formula & space group & case & theory & remark & surface energy [J/m2] \\
\hline
Pr₂MgIr₂ & Immm, #71 & (112) surface & r²SCAN & - & 1.07 \\
Nd2Au5Zn5 & Pmmm & (011) surface & r²SCAN & - & 1.10 \\
ordered Hf₀.₇₅Zr₀.₂₅O₂ & I4̄2m, #121 & (001) surface & r²SCAN & - & 1.40 \\
Nb₃Mo₃SnSi & R3, #146 & (112̄0) surface & r²SCAN & - & 2.44 \\
ScTiO & P4/nmm & (001) surface & r2SCAN+rVV10 & - & 1.38 \\
YPt₈P₂ & C2/m, #12 & (201̄) surface & r²SCAN & - & 1.32 \\
Zr₂Zn & I4/mmm, #139 & (102) surface & r²SCAN & - & 1.83 \\
PbTi₃O₇ & P2₁/m, #11 & (101) surface & r²SCAN & - & 0.72 \\
Hf₃SiN₂ & P6₃/mmc, #194 & (101̄2) surface & r²SCAN & - & 1.76 \\
Hf2Se3 & Cc & (001) surface & r²SCAN & - & 0.70 \\
ThCu₂Ge₂ & C2/m, #12 & (310) surface & r²SCAN & perhaps lowered by a distortion & 0.94 \\
ordered Ga₀.₇₅Al₀.₂₅Sb & I4̄2m, #121 & (001) surface & r²SCAN & - & 0.74 \\